{"formula": "AsS3Sb", "sg": "Pnma, orthorhombic", "xc": "r2SCAN+rVV10", "remark": "elastically unstable", "density [g/cm³]": 4.11, "experiment": "AsS3Sb (getchellite, P21/c): density 3.92 g/cm³ (measured specific gravity)"}
{"formula": "BNi6Zn2", "sg": "Fm-3m, cubic", "xc": "DFT-r2SCAN", "interband ε2 (0.5 eV)": 62, "interband ε2 (0.75 eV)": 77, "interband ε2 (1 eV)": 69, "interband ε2 (1.25 eV)": 45, "interband ε2 (1.5 eV)": 26, "interband ε2 (2 eV)": 16}
{"formula": "Ag3Ga", "sg": "Pmmn", "xc": "DFT-r2SCAN", "permittivity at 633 nm (ε1)": -14, "permittivity at 633 nm (ε2)": 8.5}
{"formula": "Na4Pa3UN8", "sg": "R-3m", "xc": "DFT-r2SCAN", "volume [Å³ per atom]": 15}
{"formula": "Ba2HfO6Sn", "sg": "Fm-3m, cubic", "xc": "r2SCAN shifted to the HSE06 gap", "onset of direct absorption at 10 per μm [eV]": 6.75, "direct absorption at 589 nm [per μm]": 0.00, "efficiency of an ideal solar cell 0.5 μm thick by direct absorption [%]": 0.0}
{"formula": "AsAu2BiCs4", "sg": "Amm2, orthorhombic", "xc": "r2SCAN+rVV10", "nearest neighbours (Au–As) [Å]": 2.49, "nearest neighbours (Au–Bi) [Å]": 2.75, "nearest neighbours (Cs–Au) [Å]": 3.61, "nearest neighbours (Cs–As) [Å]": 3.72}
{"formula": "AgB2Br8Tl", "sg": "R-3, rhombohedral", "xc": "r2SCAN+rVV10 shifted to the HSE06 gap", "refractive index at 589 nm (across c)": 2.06, "refractive index at 589 nm (along c)": 2.05}
{"formula": "C10H21ClCuN3Si", "sg": "P-1, triclinic", "xc": "r2SCAN+rVV10", "mean Bader charge (N) [e]": -1.37, "mean Bader charge (H) [e]": 0.03, "mean Bader charge (Cu) [e]": 0.55, "mean Bader charge (Si) [e]": 2.99, "mean Bader charge (C) [e]": 0.06, "mean Bader charge (Cl) [e]": -0.66}
{"formula": "SrSc4", "sg": "I4/mmm", "xc": "DFT-r2SCAN", "largest spin moment within a sphere [μB]": 0.63}
{"formula": "BaSn5Te6", "sg": "C2/m, monoclinic", "xc": "r2SCAN+rVV10", "elastic constant (C44) [GPa]": 39.2, "elastic constant (C55) [GPa]": 40.1, "elastic constant (C66) [GPa]": 22.5, "elastic constant (C15) [GPa]": -22.3, "elastic constant (C25) [GPa]": 22.1, "elastic constant (C35) [GPa]": -0.6}
{"formula": "HgGaSeCl", "sg": "P3m1", "xc": "r2SCAN+rVV10", "mean Bader charge (Hg) [e]": 0.03, "mean Bader charge (Ga) [e]": 1.23, "mean Bader charge (Se) [e]": -0.70, "mean Bader charge (Cl) [e]": -0.56}
{"formula": "La8Ga2Sb", "sg": "C2/m", "xc": "DFT-r2SCAN", "energy of formation [eV per atom]": -0.5}